When LiLaO2 (P21/c) (compare: mixture) is calculated with DFT (LDA), the V0 (LDA) is 12.42 A^3/atom and the E_form calculated within the LDA is -3.104 eV per atom.
When cubic BCsF4 (F-43m) is calculated with r²SCAN0, the net magnetization is 0.00 μ_B/atom.
When monoclinic AgF4Rb (C2/m) is calculated with DFT (r2SCAN), the crystallographic density Dx is 3.92 g/cm³, the energy above the convex hull of competing phases is 29 meV atom⁻¹ and the cohesive energy per atom is 3.08 eV per atom.
When orthorhombic BC2VW6 (Cmc2_1) is calculated with DFT (r2SCAN), the B0 is 325 GPa.
When Sr2NiRhO6 (Fm-3m) (double counting: following, kelvin: 600) is calculated with PBEsol+DMFT at 600 K, paramagnetic, the calculated energy gap of the paramagnetic state from dynamical mean-field theory is 0.5 eV, the largest long-time local moment (z component, paramagnetic DMFT) is 2.3 μB and the largest instantaneous local magnetic moment along one axis from DMFT is 2.61 μB.
We ran DFT (r2SCAN) on Mn2Co4GaP (P4/mmm) and found that its net magnetization is 1.25 μ_B/atom.
When K2AlF5·H2O (Cmcm) is calculated with DFT (r2SCAN), the net magnetization is 0.00 μ_B/atom.
We ran diffusion Monte Carlo on cohesion (with LDA's fixed nodes, against r²SCAN) on orthorhombic AlLi3O5Si (Pna2_1) and found that its DMC correction to E_coh is 0.04 eV per atom.